First-principles data

Crystal; Case; Theory; Remark; Result
amorphous SiO2 with 4.1 OH per nm²; etch step (*O)3Si(OH) + HCl(g) → (*O)3SiCl + H2O(g) (HCl replacing OH), at a site where one Si atom starts bonded to O at 1.60, O at 1.63, O at 1.64, O at 1.64 Å, 1.45 nm² cell; ωB97M-V//r2SCAN+rVV10; "r2SCAN+rVV10 missed its lab check on barriers; one patch of a glass that a learned potential made; one site of one small amorphous model; the surface is metastable, as it has a lower form"; "activation barrier (from the adsorbed state) 1.15 eV; transition-state energy (relative to the separated reactants) 0.82 eV; reverse barrier (from the adsorbed products) 0.78 eV"
Si(111), with one H on each top Si atom; etch step (*Si)3SiH + I(g) → (*Si)3Si• + HI(g) (I• taking H), 1.15 nm² cell; RPBE//r2SCAN+rVV10; "r2SCAN+rVV10 missed its lab check on barriers; semilocal DFT tends to lower or remove radicals' barriers; the saddle may be that of another motion"; "activation barrier (from the adsorbed state) 0.36 eV; overall barrier (largest rise from any state to a later one, desorption included) 0.36 eV"